cubic calcium ferrate(IV) was studied in DFT (r2SCAN), where its mass density equals 4.54 g cm⁻³, its energy relative to competing phases equals 32 meV/atom, its cohesive energy equals 5.30 eV atom⁻¹ and its electronic density of states at the Fermi level N(E_F) equals 0.17 per eV per atom. Cs₂Pb₂O₃ [I2₁3, cubic] was studied in DFT (PBE), where its mass density equals 6.00 g cm⁻³, its energy relative to competing phases equals -44 meV/atom and its cohesive energy equals 3.61 eV atom⁻¹. Within DFT (r2SCAN), HfAgSn [F-43m, cubic] is found to have a mass density of 10.03 g cm⁻³, an energy relative to competing phases of 332 meV/atom, a cohesive energy of 4.09 eV atom⁻¹ and an electronic density of states at the Fermi level N(E_F) of 0.56 per eV per atom. Within DFT (r2SCAN), MgPtGe [Pnma, orthorhombic] (spin polarisation off) is found to have a mass density of 9.51 g cm⁻³, a cohesive energy of 4.40 eV atom⁻¹ and an electronic density of states at the Fermi level N(E_F) of 0.289 per eV per atom. Within DFT (r2SCAN), niobium oxydichloride (NbOCl₂) [C2, monoclinic] is found to have a mass density of 3.49 g cm⁻³, an energy relative to competing phases of -38 meV/atom and a cohesive energy of 5.04 eV atom⁻¹. CdCrO₃(SO₄) [P2₁, monoclinic] was studied in DFT-LDA, where its mass density equals 3.33 g cm⁻³. Within DFT (PBE), YPtSi [Pnma] is found to have a mass density of 9.19 g cm⁻³, an energy relative to competing phases of 7 meV/atom, a cohesive energy of 5.97 eV atom⁻¹ and an electronic density of states at the Fermi level N(E_F) of 0.45 per eV per atom. Within DFT (r2SCAN), Zr₂Cd [I4/mmm, tetragonal] is found to have a mass density of 7.34 g cm⁻³, an energy relative to competing phases of -19 meV/atom, a cohesive energy of 4.28 eV atom⁻¹ and an electronic density of states at the Fermi level N(E_F) of 0.87 per eV per atom. Within r2SCAN+rVV10, MnNi2P2 [I4/mmm] is found to have a mass density of 6.17 g cm⁻³, a cohesive energy of 4.54 eV atom⁻¹ and an electronic density of states at the Fermi level N(E_F) of 0.336 per eV per atom. lithium fluoroborate (LiBF₄) [Cmcm, orthorhombic] was studied in r2SCAN+rVV10, where its mass density equals 2.68 g cm⁻³, its energy relative to competing phases equals -86 meV/atom and its cohesive energy equals 5.12 eV atom⁻¹. Experimentally, LiBF4 (orthorhombic) has a density of 1.967 g/cm³. RbMg₄Bi₃ [P4/mmm, tetragonal] was studied in DFT (PBE), where its mass density equals 5.00 g cm⁻³ and its cohesive energy equals 2.16 eV atom⁻¹. NaPt2Si2 [P4/nmm] (no spin) was studied in DFT (PBE), where its mass density equals 8.93 g cm⁻³, its cohesive energy equals 4.87 eV atom⁻¹ and its electronic density of states at the Fermi level N(E_F) equals 0.45 per eV per atom. Within DFT (r2SCAN), Ba₂SrWO₆ [R-3, rhombohedral] is found to have a mass density of 6.73 g cm⁻³, an energy relative to competing phases of -36 meV/atom and a cohesive energy of 6.08 eV atom⁻¹. Within DFT (r2SCAN), PbZr₃O₈ [P1, triclinic] is found to have a mass density of 7.12 g cm⁻³, an energy relative to competing phases of 36 meV/atom and a cohesive energy of 6.56 eV atom⁻¹. lead(II) iodide (PbI₂) [I4/mmm, tetragonal] was studied in DFT (PBE), where its mass density equals 5.87 g cm⁻³, its energy relative to competing phases equals 166 meV/atom and its cohesive energy equals 2.36 eV atom⁻¹. In experiments on PbI2 (P-3m1), the cohesive energy is 139.7 kcal/mol, or 2.019 eV per atom. In experiments on PbI2 (hexagonal, layered, P-3m1), the density is 6.2 g/cm³. PaNi₂B₂C [I4/mmm, tetragonal] was studied in DFT (r2SCAN), where its mass density equals 9.77 g cm⁻³, its energy relative to competing phases equals 0 meV/atom, its cohesive energy equals 6.47 eV atom⁻¹ and its electronic density of states at the Fermi level N(E_F) equals 0.63 per eV per atom.